transition state of the gas-phase protolysis Pt(CH3)(cod)I + HI → Pt(cod)I2 + CH4, singlet path; cod: 1,5-cyclooctadiene; ωB97X-D3(BJ); Pt-C distance (breaking bond) 2.20 Å; Pt-C Mayer bond order (breaking bond) 0.62; H-I distance (breaking bond) 1.96 Å; H-I Mayer bond order (breaking bond) 0.49; Pt-I distance (forming bond) 3.11 Å; Pt-I Mayer bond order (forming bond) 0.29